At the RPBE on rescaled r2SCAN geometries level, a free-standing 1.65 nm diameter [110] nanowire of MoSi2 in I4/mmm (72 atoms per repeat, as Mo24Si48) (remark: this method missed its lab check on elements' work functions) shows a Φ of 4.31 eV.
At the RPBE//r2SCAN+rVV10 level, the removal of one surface atom as Au(g) on Au(100) + 3.0 Br/nm² (adsorbed on the bare surface) (1.34 nm² cell) (remark: not checked against measurements; an upper bound) shows a lowest-energy removal cost among the sites examined, any ligands taken off the surface of 2.52 eV.